DFT results

- zircon-type lutetium(III) phosphate, at 12 GPa: PBEsol lattice constant a 6.623 Å, lattice constant c 5.870 Å, density 6.963 g/cm³, mean distance to the nearest neighbour 1.639 Å, shortest distance from O to its first shell of neighbours 1.532 Å, longest distance from O to its first shell of neighbours 1.532 Å; vs measured: LuPO4 (I41/amd) at ambient pressure: density = 6.53 g/cm³; LuPO4 (zircon, I41/amd) at ambient pressure: a = 6.792, c = 5.954 Å